DFT results

atomic N adsorbed on Mo(110) precovered with 5.3 CN per nm², 1.12 nm² cell
functional: rev-vdW-DF2
remark: the layer rearranges into a higher form than its reference, and a lower one may exist
closest N(ads)–Mo(surf) contact: 1.98 Å